Calculated properties

According to DFT-r2SCAN, the Mg2Nb2C(0001) surface [P-3m1, No. 164] has a surface energy of 0.75 J/m².
According to DFT-r2SCAN, the BaMgSb(001) surface [P4/nmm, No. 129] has a surface energy of 0.40 J/m².
At the DFT-r2SCAN level, the Na14Cd3Sb4O20(100) surface [P1, No. 1] shows a surface energy of 0.69 J/m².
At the DFT-r2SCAN level, the BaSr3Te2Se2(10-14) surface [R-3m, No. 166] shows a surface energy of 0.83 J/m².
According to r²SCAN+D4, the TaWSe4(001) surface [P2/m, No. 10] has a surface energy of 0.17 J/m².
At the DFT-r2SCAN level, the LaMgCo4(331) surface [F-43m, No. 216] shows a surface energy of 1.17 J/m².
According to DFT-r2SCAN, the Cu4Mg4NiO9(60-1) surface [C2/m, No. 12] has a surface energy of 0.83 J/m².
At the DFT-r2SCAN level, the Zn8(NH2)3(OH)2F11(10-1) surface [P1, No. 1] shows a surface energy of 0.31 J/m².
At the r²SCAN+rVV10 level, the (111) surface of ZrTaOs2 [Fm-3m] shows a surface energy of 2.74 J/m².
At the DFT-r2SCAN level, the Mn2O3(211) surface [Pbcn, No. 60] shows a surface energy of 0.93 J/m².
According to DFT-r2SCAN, the Ti3V2Si3(21-30) surface [P63/mcm, No. 193] has a surface energy of 2.64 J/m².
According to DFT-r2SCAN, the Ca2NiAu(001) surface [Amm2, No. 38] (spin-unpolarized) has a surface energy of 0.56 J/m².